Simulation summary

Calculations on Pb_Al (site 1 of 3) in Mg5Al9 (space group R-3m, #166) (substitution level 1/36) with r2SCAN yield a unit-cell edge length a of 5.341 angstrom, a unit-cell parameter c of 32.80 angstrom, an average of the 6 shortest interatomic distances from the doping site of 3.042 angstrom and a relative change in mean atomic volume of 1.414 %.
Calculations on ordered Sc0.2Al0.8N (space group I-4m2, #119) with PBEsol yield a unit-cell edge length a of 3.156 angstrom and a unit-cell parameter c of 22.44 angstrom.